Computed values

Ca2Mg12Al7 (No. 147) by DFT (r2SCAN) → states at the Fermi level 0.36 per eV per atom
Rb3YPu2Te6 (No. 12) by r2SCAN+rVV10 → mean electron effective mass 24.00 m_e
Cs2UBr5Cl (I4mm) by r2SCAN+U → hole mass (in the ab plane) 8.3 m_e, hole mass (along c) 9.6 m_e
PuBr2Cl6 (No. 15) by r2SCAN+rVV10 → electron mass (at 4° from c) 16 m_e
AlCrGeO6 (No. 102) by r2SCAN+U → resistivity times mean free path along worst axis 157 ×10⁻¹⁶ Ω m², spin polarisation of current 100 %
Mg2ZrTiN4 (P2/m) by hybrid DFT (HSE06) → theoretical least direct gap 1.56 eV, theoretical band gap with spin-orbit coupling 1.56 eV
Ag2SiF6 (C2/m) by DFT (r2SCAN) → distance to the next valence band 0.01 eV
BaYScO4 (No. 62) by DFT (r2SCAN) → hole mass (along b) 0.80 m_e, hole mass (along a) 23 m_e, hole mass (along c) 39 m_e
Ga7Al3 (No. 2) by DFT (r2SCAN) → resistivity times mean free path along worst axis 10.7 ×10⁻¹⁶ Ω m²
CaMgAg4 (C2/m) by DFT (r2SCAN) → absorption of a small sphere in water (400 to 700 nm) 30 μm²/μm³, absorption of a small sphere in water (700 to 1350 nm) 2.6 μm²/μm³
Cd2Ta2O7 (Fd-3m) by DFT (r2SCAN) → bulk modulus 174 GPa
C5H10N7NaO2 (No. 2) by r2SCAN+rVV10 → nearest neighbours (O–H) 0.98 Å, nearest neighbours (C–H) 1.08 Å, nearest neighbours (N–N) 1.31 Å, nearest neighbours (C–N) 1.32 Å, nearest neighbours (Na–O) 2.28 Å
MnPdAs2 (No. 31) by DFT (r2SCAN) → field gradient Vzz (Mn) -1.79 ×10²¹ V/m², field gradient's asymmetry (Mn) 0.97, quadrupole coupling size (Mn) 14.3 MHz, highest NQR line (Mn) 3.80 MHz
NbCoIr (No. 194) by DFT (r2SCAN) → elastic constant (C11) 452 GPa, elastic constant (C12) 219 GPa, elastic constant (C13) 120 GPa, elastic constant (C33) 526 GPa, elastic constant (C44) 93.8 GPa
Sr2AgAs2 (No. 12) by hybrid DFT (HSE06) → theoretical band gap 0.2 eV
RbGaS2 (No. 15) by r2SCAN+rVV10 → electrons per atom (filled shells, Rb 4p) 6.0, band centre from the valence band top (filled shells, Rb 4p) -9.97 eV, electrons per atom (filled shells, Ga 4s) 0.9, band centre from the valence band top (filled shells, Ga 4s) -7.05 eV, electrons per atom (filled shells, Ga 4p) 1.7, electrons per atom (filled shells, S 3p) 4.8
Ba4GaAl3 (No. 25) by DFT (r2SCAN) → plasma frequency 2.34 eV, rms Fermi velocity 3.14 ×10⁵ m/s, resistivity times mean free path 30.7 ×10⁻¹⁶ Ω m², lowest plasma frequency 1.59 eV, highest plasma frequency 3.18 eV, resistivity times mean free path along best axis 18.2 ×10⁻¹⁶ Ω m²
Mg6RuGa2 (No. 189), ruthenium-99 Mössbauer spectra by DFT (r2SCAN) → isomer shift against Ru metal (Ru) -0.37 mm/s, quadrupole coupling (Ru) 0.14 mm/s, field gradient Vzz (Ru) 1.80 ×10²¹ V/m², field gradient's asymmetry (Ru) 0.00
YbCuPb (No. 194) by DFT (r2SCAN) → bulk modulus 58 GPa
K2Cu2PaSe4 (No. 12) by r2SCAN+rVV10 shifted to the HSE06 gap → theoretical onset above band gap 0.49 eV, onset of direct absorption at 10 per μm 3.17 eV, direct absorption at 589 nm 0.53 per μm, efficiency of an ideal solar cell 0.5 μm thick by direct absorption 16.9 %
Y3Ag4Zn2 (No. 38) by DFT (r2SCAN) → absorption of a small sphere in water (400 to 700 nm) 24 μm²/μm³, absorption of a small sphere in water (700 to 1350 nm) 6.9 μm²/μm³
Ta6Nb5 (No. 12) by DFT (r2SCAN) → shear modulus 50.3 GPa, Young's modulus 139 GPa, Poisson ratio 0.38, density 13 g/cm³, hydrostatic bulk modulus 190 GPa, universal anisotropy index 0.14
RbGaSnF6 (P3) by r2SCAN + spin-orbit coupling → valence spin splitting 5 meV, conduction spin splitting 5 meV, conduction spin splitting coefficient α 0.16 eV Å
BaLaAuSe3 (No. 11) by r2SCAN+rVV10 → bulk over shear modulus 2.03, longitudinal sound speed 3.37 km/s, transverse sound speed 1.84 km/s, mean sound speed 2.05 km/s, Debye temperature 198 K, minimum lattice thermal conductivity 0.41 W/(m K)
Na2LiAgCl4 (Imma) by DFT (r2SCAN) → volume 21 Å³/atom
Cs2Bi(CO3)2 (C2/m) by DFT (r2SCAN) → electron density of states mass 19 m_e, effective density of conduction states at 300 K 2.1e+21 per cm³, distance to the next conduction band of its spin 1.12 eV, hole mass 34 m_e, hole density of states mass 16 m_e, effective density of valence states at 300 K 1.7e+21 per cm³
K4HfTe4 (No. 137) by r2SCAN+rVV10 → field gradient Vzz (K) 0.63 ×10²¹ V/m², field gradient's asymmetry (K) 0.93, quadrupole coupling size (K) 0.920 MHz, highest NQR line (K) 0.522 MHz, field gradient Vzz (Hf) 3.32 ×10²¹ V/m², field gradient's asymmetry (Hf) 0.00
2H-YCuO2 (No. 194) by DFT (r2SCAN) → field gradient Vzz (O) 4.63 ×10²¹ V/m², field gradient's asymmetry (O) 0.00, quadrupole coupling size (O) 2.86 MHz, highest NQR line (O) 0.859 MHz
Ba6AgSi2 (Immm) by DFT (r2SCAN) → net magnetic moment 0.0 μB/atom
SrGa2Al2 (No. 139) by DFT (r2SCAN) → nearest neighbours (Al–Al) 2.61 Å, nearest neighbours (Ga–Al) 2.64 Å, nearest neighbours (Sr–Al) 3.43 Å
Pr3NS3 (Pnma) by DFT (r2SCAN) → shear modulus 31.0 GPa, Young's modulus 78.6 GPa, Poisson ratio 0.27, density 5.30 g/cm³, hydrostatic bulk modulus 52.6 GPa, universal anisotropy index 0.47
Li3Y3TiS8 (No. 166) by DFT (r2SCAN) → field gradient Vzz (Li) 0.019 ×10²¹ V/m², field gradient's asymmetry (Li) 0.61, quadrupole coupling size (Li) 0.018 MHz, highest NQR line (Li) 0.010 MHz, field gradient Vzz (Y) 2.99 ×10²¹ V/m², field gradient's asymmetry (Y) 0.13